Computed values

niobium chromium aluminum carbide (Nb3CrAl2C2) (P3m1, No. 156) / BEEF-vdW / DOS within ~0.2 eV of EF 0.450 states/eV per atom
3R-tantalum carbosulfide / r2SCAN+D3(BJ) / DOS within ~0.2 eV of EF 0.263 states/eV per atom
CePtPO (P4/nmm, No. 129), pressurized to 8 GPa / revTPSS / DOS within ~0.2 eV of EF 1.077 states/eV per atom
hafnium iron copper phosphide (Hf4FeCuP2) (Pm, No. 6), ε_[001] = +1%, uniaxial / BEEF-vdW / DOS within ~0.2 eV of EF 0.625 states/eV per atom
Mo5Ru2 intermetallic (C2/m, No. 12) / BEEF-vdW / DOS within ~0.2 eV of EF 0.940 states/eV per atom
LuNiAl2 intermetallic (Cmcm, No. 63) / DFT (LDA) / DOS within ~0.2 eV of EF 0.425 states/eV per atom
GdHgGa intermetallic (P6_3/mmc, No. 194) / vdW-DF2 / DOS within ~0.2 eV of EF 0.790 states/eV per atom / spin polarisation of the electronic states near the Fermi level -36.70 % / largest local spin magnetic moment μ_spin 6.840 μ_B
Cr2RhPt (Cmmm), on the lattice of V2RhPt / TM / DOS within ~0.2 eV of EF 1.062 states/eV per atom / average electron speed at the Fermi level 3.517 10⁵ m/s / spin polarisation of the electronic states near the Fermi level 18.45 % / largest local spin magnetic moment μ_spin 0.902 μ_B